When a substrate-free ZrO2 film with a thickness of 3 cation layers, cut parallel to the (001) plane of the polar Pca21 crystal (spontaneous polarization along c, positive termination gains 1 F⁻ and negative termination has 1 O swapped for F, both per 27 Å²) is calculated with one-shot HSE06 on r2SCAN+rVV10 orbitals and geometries (remark: this method missed its lab check; the k-mesh can miss a band edge), the ionization energy from the bulk VBM at the positive polar surface is 7.49 eV and the bulk-referenced ionization potential of the negatively polarized surface is 8.86 eV.